Computed values

β-diniobium carbide (P-31m, #162), at 300 kelvin / r2SCAN / median free path (heat carriers) 98 nm / median speed (heat carriers) 2.4 km/s / median lifetime (heat carriers) 50 ps
Ba2Gd2Si4O13 (C2/c), at 300 K / r2SCAN / median free path (heat carriers) 34 nm / median speed (heat carriers) 2.5 km/s / median lifetime (heat carriers) 13 ps